First-principles data

| Formula | Space group | Case | Functional | Remark | Result |
|---|---|---|---|---|---|
| TlDySe2 | #166 | manganese at the dysprosium position (Mn(Dy)), in the growth regime where the defect forms most readily | r2SCAN+rVV10 with HSE06 band edges | further charges may be stable | charge-state -1 formation energy (E_F at the VB maximum) 0.35 eV |
| Y5Pt2Sb | #140 | - | r²SCAN | - | number of interstitial electrons per formula unit 0.18 |